| Crystal | Case | Theory | Remark | log10 of the high-pressure-limit rate constant (cm³ molecule⁻¹ s⁻¹) at 100 °C | log10 of the high-pressure-limit rate constant (cm³ molecule⁻¹ s⁻¹) at 200 °C | log10 of the high-pressure-limit rate constant (cm³ molecule⁻¹ s⁻¹) at 300 °C | log10 of the high-pressure-limit rate constant (cm³ molecule⁻¹ s⁻¹) at 400 °C |
|---|---|---|---|---|---|---|---|
| the gas-phase insertion Pt(MeCp)(CH3)3 + SiHCl → Pt(SiHClCH3)(MeCp)(CH3)2 | - | transition-state theory with Eckart tunneling on r2SCAN-D4//ωB97X-D3(BJ) | the same calculation in ωB97M-V missed its lab check on rates; may be far slower at low pressure | -13.5 | -13.9 | -14.2 | -14.3 |
| gas-phase reaction SnH2(CH3)2 + H2 → SnH3(CH3) + CH4 | - | transition-state theory with Eckart tunneling on PW6B95-D3(BJ)//ωB97X-D3(BJ) | the same calculation in ωB97M-V missed its lab check on rates | -48.1 | -41.4 | -36.4 | -32.8 |
| gas-phase reaction VOCl3 + H2O2 → VO(OOH)Cl2 + HCl | - | transition-state theory with Eckart tunneling on PBE0-D3(BJ)//ωB97X-D3(BJ) | the same calculation in ωB97M-V missed its lab check on rates | -20.7 | -19.4 | -18.5 | -17.8 |
| the gas-phase ligand exchange Cu(dmap)2 + SiH2Cl2 → CuH(dmap) + SiHCl2OCH(CH2N(CH3)2)(CH3) | dmap: 1-dimethylamino-2-propoxide | transition-state theory with Eckart tunneling on PW6B95-D3(BJ)//ωB97X-D3(BJ) | not checked against measurements; overstated, as the saddle lies below the reactants | -10.7 | -11.6 | -12.5 | -13.1 |
| gas-phase reaction SiH2Br2 + H2 → SiH3Br + HBr | - | transition-state theory with Eckart tunneling on ωB97M-V//ωB97X-D3(BJ) | this method missed its lab check on rates | -41.4 | -35.1 | -31.0 | -28.1 |
| vapor-phase conversion of IrCl3 into IrH(SiHCl2)Cl3 via SiH2Cl2 oxidative addition | - | transition-state theory with Eckart tunneling on PBE0-D3(BJ)//ωB97X-D3(BJ) | the same calculation in ωB97M-V missed its lab check on rates; overstated, as the saddle lies below the reactants; may be far slower at low pressure; another path may be far faster; strong spin-orbit coupling is left out | -10.7 | -11.6 | -12.2 | -12.6 |
| SnH2Cl2 + BH3 → SnH3Cl + BH2Cl (gas-phase ligand exchange) | - | transition-state theory with Eckart tunneling on PBE0-D3(BJ)//ωB97X-D3(BJ) | not checked against measurements; overstated, as the saddle lies below the reactants | -11.7 | -12.0 | -12.2 | -12.3 |
| vapor-phase protolysis Si(CH3)2(N(CH3)2)(OCH3) + CH3OH → Si(CH3)(N(CH3)2)(OCH3)2 + CH4 | - | transition-state theory with Eckart tunneling on PBE0-D3(BJ)//ωB97X-D3(BJ) | the same calculation in ωB97M-V missed its lab check on rates | -38.9 | -34.0 | -30.8 | -28.5 |
| gas-phase oxidative addition RhCp(CO) + H2S → RhHCp(SH)(CO) | - | transition-state theory with Eckart tunneling on PW6B95-D3(BJ)//ωB97X-D3(BJ) | the same calculation in ωB97M-V missed its lab check on rates; in ωB97M-V at 300 °C it's limited by collisions, so only an upper bound; overstated, as the saddle lies below the reactants; may be far slower at low pressure | -9.4 | -9.3 | -9.3 | -9.3 |
| SnCl2 + GeH4 → SnHCl + GeH3Cl (gas-phase ligand exchange) | - | transition-state theory with Eckart tunneling on r2SCAN-D4//ωB97X-D3(BJ) | not checked against measurements | -25.8 | -23.1 | -21.3 | -20.1 |
| AlH(CH3)2 + GeH4 → AlH2(CH3) + GeH3CH3 (gas-phase ligand exchange) | - | transition-state theory with Eckart tunneling on r2SCAN-D4//ωB97X-D3(BJ) | not checked against measurements | -28.4 | -25.2 | -23.2 | -21.7 |
| protolysis of Rh(C4H6)Cp with PH3 in the gas phase, yielding Rh(CH2CHCHCH2)(PH2) + CpH | - | transition-state theory with Eckart tunneling on r2SCAN-D4//ωB97X-D3(BJ) | the same calculation in ωB97M-V missed its lab check on rates | -30.1 | -25.2 | -22.4 | -20.9 |
| RuOF4 + BCl3 → RuOClF3 + BCl2F (gas-phase ligand exchange) | - | transition-state theory with Eckart tunneling on ωB97M-V//ωB97X-D3(BJ) | not checked against measurements; part of the path wasn't followed, so the barrier may be higher | -17.4 | -16.8 | -16.3 | -16.0 |
| the gas-phase ligand exchange Rh(EtCp)(cod) + AlH3 → RhH(cod) + AlH2(EtCp) | cod: 1,5-cyclooctadiene | transition-state theory with Eckart tunneling on ωB97M-V//ωB97X-D3(BJ) | not checked against measurements; in ωB97M-V at 300 °C it's limited by the products' separation, so only an upper bound; one step's saddle wasn't found in DFT | -24.1 | -20.3 | -17.8 | -16.1 |
| gas-phase oxidative addition Pt(CH3)2(cod) + HBr → PtH(CH3)2(cod)Br | cod: 1,5-cyclooctadiene | transition-state theory with Eckart tunneling on r2SCAN-D4//ωB97X-D3(BJ) | the same calculation in ωB97M-V missed its lab check on rates; may be far slower at low pressure | -21.6 | -19.9 | -18.8 | -18.0 |
| addition channel of the gas-phase MoO2Br2 + HCOOH reaction leading to MoO(HCOO)(OH)Br2 | - | transition-state theory with Eckart tunneling on ωB97M-V//ωB97X-D3(BJ) | not checked against measurements; may be far slower at low pressure | -18.0 | -17.4 | -16.9 | -16.6 |